Computed values

Formula, Space group, Case, Theory, Remark, Result
the aqueous cleavage of the Al-P bond of AlCl2(H2O)-PH2 (a cluster model of AlP) by water, -, "3 further explicit waters, in pure water, hydrolysis", DLPNO-CCSD(T)/CBS//B3LYP-D4 plus ωB97M-V/SMD solvation, "this method missed its lab check; the change with temperature is unreliable; the metal has fewer neighbors than in many solids, so may react far more easily than its film; the metal may hold too few waters; ωB97M-V's barriers on metals are below measured ones", log10 of the Eyring rate constant per bond (s⁻¹) in pure water at 80 °C 6.4; log10 of the Eyring rate constant per bond (s⁻¹) in pure water at 160 °C 6.0
Si at the Σ13 (510)[001] symmetric tilt grain boundary in fcc Cu, -, "substituting for Cu 2.8 Å from the boundary plane, one solute atom per 0.98 nm²", r²SCAN, this method missed its lab check, segregation energy from substitutional solution in bulk copper (negative when the solute is bound) -0.08 eV
(101) face of alpha-cristobalite SiO2 with 2.4 O-bound trimethylsilyl groups and 2.4 OH groups per square nanometre, -, "Al atom (bonded to C and 2 Cl, and to O of the surface) of intact adsorbed AlMeCl2, adsorbate coverage of 0.61 per nm²", r2SCAN ΔSCF on r2SCAN+rVV10 geometries, "its lab check passed, but had no case like this; one of several forms of this termination; its calibration, in a metal, may not carry over", binding energy Eb of the aluminum 2p3/2 level with respect to the vacuum level of the surface without adsorbates (calibrated to one measured line) 79.41 eV
fluorinated m-ZrO2(-111) with 18.0 F/nm², -, "reaction Zr(CH3COO)2* + F* + CH3COOH(g) → Zr(CH3COO)3* + HF(g) at a top Zr atom (originally bonded to 6 F; already out on the surface, 6.4 Å from its lattice site), rebuilt surface structure, A_cell = 1.33 nm²", r2SCAN+rVV10, "not checked against measurements; includes a rearrangement of the surface; the surface has many rebuilt forms, and lower ones may exist; the surface is metastable, as it has a lower form", ligand-uptake reaction energy -0.48 eV
a single Co adatom on Ru(10-10), -, -, PBEsol, the same calculation in r2SCAN+rVV10 missed its lab check on metal adatoms, adsorption energy relative to the free atom (negative = bound) -5.210 eV
reaction Rh(hfac)(CO)2(g) + 5/3 O3(g) → Rh(s) + 5/2 CF2O(g) + 2 CO2(g) + 5/2 CO(g) + HF(g), -, hfac: hexafluoroacetylacetonate, RPBE//rev-vdW-DF2, "this method missed its lab check, putting depositions too far uphill", ΔE_elec of reaction -11.49 eV; Gibbs free energy of reaction at 200 °C and 1 bar partial pressure of each gas -15.61 eV; Gibbs free energy of reaction at 300 °C and 1 bar partial pressure of each gas -16.42 eV; Gibbs free energy of reaction at 400 °C and 1 bar partial pressure of each gas -17.22 eV
theta-Al2O3, C2/m, "F on O's site next to N on O's site, charge +1, spin 1/2, on the O site with 3 Al at a mean 1.83 Å and the O site with 3 Al at a mean 1.79 Å, about C1 symmetry, nucleus: Al with 3 O at 1.75 to 1.79 Å and 1 N at 1.83 Å, 1.83 Å from the atom with the most spin", r2SCAN on HSE06 geometries, the isotropic part lacks core polarization, ²⁷Al Fermi contact coupling A_iso -35.0 MHz; b(²⁷Al) = (A∥ − A_iso)/2 -0.65 MHz
reaction Ir(EtCp)(chd)* → Ir(EtCp)* + chd* on Ir(211) precovered with 7.7 NH per nm², -, "1.82 nm² cell, chd: 1,3-cyclohexadiene", harmonic transition-state theory on RPBE//rev-vdW-DF2, "the barrier may be too high, as the path starts above the reactants' lowest state; may be too fast, as any rise to the separated fragments isn't counted", "log10 γ (reaction probability per gas-phase collision with the surface, no blocking by the layer, 300 °C) -34.1"
w-aluminium nitride, -, "vanadium on the Al site, charge -1, spin 3/2, about C1 symmetry, nucleus: Al with 4 N at 1.83 to 1.91 Å, 3.12 Å from the atom with the most spin", HSE06, -, ²⁷Al quadrupolar coupling constant -4.95 MHz; electric field gradient asymmetry parameter 0.36; local spin population from Voronoi analysis 0.016 electrons; s-projected spin magnetization within the atom's PAW sphere 0.003 electrons; net p-electron spin within the atom's projector augmented-wave sphere 0.003 electrons; d-orbital spin population in the atom's PAW sphere 0.002 electrons
polar orthorhombic hafnium dioxide, #29, "vacancy-Ti pair (Vac_O–Ti_Hf), charge -1, spin 1/2, on the O site with 4 Hf at a mean 2.18 Å, about C1 symmetry, nucleus: Hf with 7 O at 2.03 to 2.25 Å, 3.91 Å from the atom with the most spin", DD-PBE0 on HSE06 geometries, hardly checked against measurements for such a metal; the electron may be partly the host's own; the isotropic part lacks core polarization, ¹⁷⁷Hf Fermi contact hyperfine interaction 5.45 MHz; axial part (A∥ − A_iso)/2 of the ¹⁷⁷Hf hyperfine tensor 0.36 MHz
Sn on Zr's site in amorphous Ru50Zr50, -, mean over sites, RPBE on r2SCAN geometries, the same calculation in r2SCAN missed its lab check; a learned potential made the glass; only 1 site gave a value; sites were chosen for an easy hop of the host's atom, activation energy offset from zirconium self-diffusion by vacancy hopping (migration energy difference minus vacancy binding energy) -0.23 eV
a-InGaZnO (In:Ga:Zn = 1:1:4), -, "In atom (bonded to 5 O and 1 H; to 5 O without the defect; 1.91 Å from the defect) at interstitial H (charge -1; as H on metal; nearest metals Zn at 1.9 Å, In at 1.9 Å, Zn at 2.2 Å, Zn at 2.5 Å and Zn at 3.2 Å)", HSE06 on r2SCAN geometries, "such values missed their lab check, which had only other elements; a learned potential made the glass; usually not the lowest form at this charge; includes a lasting rearrangement of the glass", C_Q(¹¹⁵In) 301 MHz
wurtzite gallium mononitride, #186, "F-Ge pair (F_i–Ge_Ga), charge +1, spin 1/2, about C1 symmetry, nucleus: Ga with 4 N at 1.89 to 1.95 Å, 1.89 Å from the atom with the most spin", DD-PBE0 on HSE06 geometries, this charge is never the stable one; the isotropic part lacks core polarization, isotropic hyperfine parameter a(⁶⁹Ga) -101 MHz; dipolar hyperfine coupling T(⁶⁹Ga) (A∥ = A_iso + 2T) 2.16 MHz
SiO2 on the polar faces of 4H-SiC (model 4), -, Si atom (bonded to 4 O at 1.61 to 1.64 Å; 4.2 Å from the defect's centre; 2.5 Å into the amorphous SiO2 from the interface at the Si face (0001) of 4H-SiC) at a regular C-C bond with added F (charge +1; 0.2 Å into the 4H-SiC from the interface at the Si face (0001) of 4H-SiC) in a stack, r2SCAN ΔSCF on HSE06 geometries, "atoms' shifts narrowly missed their lab check; one small model of the interface; the passivant doesn't stay bonded at the defect; a bond of the stack has broken; the named bond stays whole, and another breaks; the frozen core made Si's shifts 12% too large in test molecules", Si 2p BE shift vs. the same atom without the defect 0.28 eV
amorphous Si2N2O, -, "reaction Si-N + H2S → Si-SH + H-N of one molecule with one Si-N bond, at one 1.69 Å bond picked as typical, with the attacked Si bonded to 3 N and 1 O, and the leaving N to 3 Si at angles of 121° and 139° to the bond", transition-state theory on r2SCAN+rVV10, not checked against measurements; a learned potential made the glass; other bonds change too; the attacked bond doesn't fully break; no tunnelling or back reaction, "log10 of the pre-exponential factor in s⁻¹ at 900 °C, including the zero-point contribution 13.6"
[Co(C2O4)2(H2O)2]− in water, -, "octahedral, singlet, ligand bound by 4 carboxyl O; ligand, in any protonation state: oxalate", ωB97M-V/SMD//B3LYP-D4 with no outer waters, -, q_IAO(Co) 1.45 e; mean intrinsic atomic orbital charge per oxalate ligand -1.41 e; average IAO charge per water ligand 0.18 e; maximum hydrogen IAO charge 0.447 e
PtAl2, Fm-3m, "interstitial P, P takes a site of Pt and pushes that atom out, under 1 bar of P2, if no compound forms", r2SCAN+rVV10 on rescaled r2SCAN geometries, "not checked against measurements; the lowest interstitial has a host atom off its site, which may take a high barrier to reach; in the undisturbed crystal it would dissolve less, bind to vacancies much more strongly and perhaps move faster; beyond the dilute limit, so only a formal value", log10 of the phosphorus solubility (atoms per host atom) at 100 °C 11.4; log10 of the phosphorus solubility (atoms per host atom) at 400 °C 4.5; log10 of the phosphorus solubility (atoms per host atom) at 800 °C 1.4
palladium, #225, "Nb solute substituting for Pd at the edge dislocation with Burgers vector 1/2⟨110⟩, dislocation with b = 1/2⟨110⟩ lying along ⟨112⟩ in the (111) slip plane, defect–image distance 9.5 Å along the line", PBEsol, the same calculation in r2SCAN missed its lab check in other metals, "defect–dislocation binding energy, positive for attraction 0.06 eV"
"InGaZnO4 (amorphous, quench rate = 3 K/ps)", -, "H atom (neighbours Ga at 1.59 Å (which has 3 O), Zn at 1.84 Å (4 O); nearest O at 2.49 and 2.59 Å) at an O vacancy with one H 3.4 Å away (charge -1; as H on metal; the missing O was bonded to 2 Ga and 2 Zn; the metals nearest to the vacant site are Zn at 1.3 Å, Zn at 1.6 Å, Ga at 2.3 Å, In at 2.8 Å and Ga at 3.2 Å)", LAK on r2SCAN geometries, "such values missed their lab check, which had only other elements; a learned potential made the glass; it may ionize in a larger cell; metals trap two of the electrons, and in HSE06 such forms are almost never as stable as charge +1", C_Q(²H) 0.089 MHz; quadrupolar asymmetry parameter ηQ 0.05
hydroxylated hexagonal La2O3(0001) (10.0 OH/nm²), -, "O atom (bonded to C, and to La of the surface; accepting an H bond from O) of intact adsorbed HCOOH, adsorbate coverage of 0.83 per nm²", PBEsol ΔSCF on r2SCAN+rVV10 geometries, "its lab check passed, but had no case like this; one of several forms of this termination; the surface is metastable, as it has a lower form; at best metastable, as a reacted form is lower; a bond of the surface opens; a little less sure, as it converged slowly", binding energy Eb of the oxygen 1s level with respect to the vacuum level of the surface without adsorbates (calibrated to one measured line) 534.54 eV
V_Ga near the Al2O3/In0.5Ga0.5As(001) interface with As termination, -, "d = 8.4 Å from interface 2 into In0.5Ga0.5As, bottom As-terminated (001) face of In0.5Ga0.5As facing Al2O3, 4-fold As coordination", HSE06, one site in one model, "net spin polarization N↑ − N↓ in charge state -2 1 μB; smallest As-As interatomic distance across the vacant site (charge state -2) 3.53 Å; maximum on-site spin moment from Hirshfeld partitioning, on As, charge state -2 0.32 μB"
amorphous gallium zinc oxide with an atomic Ga:Zn ratio of 1:5, -, "O atom (bonded to 4 Zn; 3.51 Å from the defect) at interstitial H (charge -1; as a hydroxyl; nearest metals Zn at 2.4 Å, Ga at 2.4 Å, Zn at 2.5 Å, Zn at 2.7 Å and Zn at 2.7 Å)", HSE06 on r2SCAN geometries, "such values missed their lab check; a learned potential made the glass; metals trap two of the electrons, and in HSE06 such forms are almost never as stable as charge +1; includes a lasting rearrangement of the glass", NQCC C_Q for ¹⁷O -1.98 MHz
gas-phase reaction Pt(CH3)2(cod) + GeH4 → PtH(GeH3)(CH3)2(cod), -, "cod: 1,5-cyclooctadiene", PBE0-D3(BJ)//ωB97X-D3(BJ), the same calculation in ωB97M-V missed its lab check on transition metals' reaction enthalpies; the path may end in a higher isomer of the product, heat of reaction ΔH at 298 K 11.7 kJ/mol
"cubic rocksalt (B1) AlN with indium and yttrium substituting 12.5% and 12.5% of the cations, respectively", -, "fully relaxed, single Al36In6Y6N48 SQS", LDA, the same calculation in r2SCAN+rVV10 missed its lab check, energy referenced to the wurtzite polymorph 312.4 meV per formula unit
amorphous In-Ga-Zn oxide (In:Ga:Zn = 1:1:2), -, "O atom (neighbours Ga at 1.93 Å (which has 3 O), Zn at 1.96 Å (4 O), In at 2.13 Å (5 O), Zn at 2.25 Å (5 O); 3.06 Å from the defect) at an O vacancy (charge 0; the missing O was bonded to 2 Ga and 1 Zn; nearest metals Ga at 1.5 Å, Ga at 1.7 Å, Zn at 2.0 Å, Zn at 3.5 Å and Ga at 3.6 Å)", LAK with a full core hole on r2SCAN geometries, such values missed their lab check; a learned potential made the glass, shift in the O K-edge absorption threshold with respect to the same atom without the defect -0.63 eV; defect-induced shift of the same atom's O K-edge absorption centroid 0.09 eV
amorphous HfO2/amorphous InGa3Zn2O8 heterostructure, -, added F atom (bonded to 1 Hf at 1.99 Å; 1.1 Å into the amorphous InGa3Zn2O8 from the interface) at an O vacancy with added F (charge +1; 1.1 Å into the amorphous InGa3Zn2O8 from the interface) in a stack, r2SCAN ΔSCF on HSE06 geometries, atoms' shifts narrowly missed their lab check; one small model of the interface; includes a wider rearrangement of the stack, "XPS binding energy of F 1s from the valence-band edge of amorphous InGa3Zn2O8, with single-line calibration to experiment 682.39 eV"
Ge4SeS3, P-1, "Au on Ge's site, an ordered alloy, on the 2i site with 2 S + 1 Se neighbours at a mean 2.48 Å", DD-RSH-CAM, -, "shortest Au–Ge separation, defect charge -3 2.54 Å; Δr(Au) from the lattice site, q = -3 0.61 Å"
Ir(001) top electrode / P4mm BaTiO3(001) / SrO-terminated SrRuO3(001) bottom electrode stack under short-circuit conditions, -, "17 cation planes terminated by TiO2, cubic perovskite SrRuO3 and fcc Ir electrodes strained to the film, abrupt, single domain, P pointing away from the top electrode after spontaneous back-switching from the opposite direction", LDA on r2SCAN+rVV10 geometries, "the same calculation in HSE06 missed its lab check; sensitive to spin; a band edge is near the Fermi level in r2SCAN+rVV10, so carriers may spill into the film", Schottky barrier for electrons ΦBn (P away from the contact) 0.28 eV; Schottky barrier for electrons ΦBn (P toward the contact) -0.02 eV; p-type SBH (polarization away from the interface) 1.49 eV; Schottky barrier for holes ΦBp (P toward the contact) 1.79 eV
Cl_Si at the coincidence-site interface between C54 TiSi2(001) and TiN(111) terminated by N, -, "Si site at 1.8 Å from the interface plane, coverage one atom per 1.38 nm², 7:19 matching of surface cells, rotation 4.2°, TiN strain -3.1% and -3.6%, lattice setting a ≤ b ≤ c", r²SCAN, "not checked against measurements; an idealized interface, with no sites tried inside the TiN; may depend strongly on the coverage", E_seg vs. substitutional solute in bulk TiSi2 (E_seg < 0: segregation favored) -1.37 eV
gaseous AsH2(OEt), -, name: ethoxyarsine, G0W0@ωB97X-D3(BJ)//ωB97X-D3(BJ), -, "binding energy of occupied level 7, counted from the highest, with levels of like energy grouped 14.4 eV; binding energy of occupied level 8, counted from the highest, with levels of like energy grouped 16.0 eV; binding energy of occupied level 9, counted from the highest, with levels of like energy grouped 16.4 eV"
aqueous-phase oxidation of Si(GeH3)(OH)2-GeH3 (a cluster representing SiGe) at the Si-Ge bond by the HO2⁻ ion, -, multistep oxidation in 1 M etchant with 6 extra explicit solvent waters, ωB97M-V/SMD//B3LYP-D4, this method missed its lab check, "Gibbs free energy of association of the separated reactants into the reactant complex at 25 °C -17.1 kJ/mol; relative Gibbs energy of TS1 (Si-O formation, 25 °C, separated reactants taken as zero) 21.5 kJ/mol; free energy of the adduct intermediate relative to the isolated reactants at 25 °C -8.0 kJ/mol; Gibbs energy at 25 °C of the 2nd TS (forming bond Ge–O, breaking bonds Si–Ge and O–O, one hydrogen transfer) minus that of the separated reactants 19.5 kJ/mol; product-complex free energy at 25 °C, referenced to the free reactants -475.7 kJ/mol"
layered hexagonal (held flat) Al0.67Sc0.33N with Zn on 4.17% of the cation sites and Si on 4.17% of the cation sites, -, "stress-free, one quasi-random Al28Sc16Si2Zn2N48 cell", r2SCAN+rVV10, not checked against measurements, cell parameter a 3.430 Å; unit-cell edge c 4.283 Å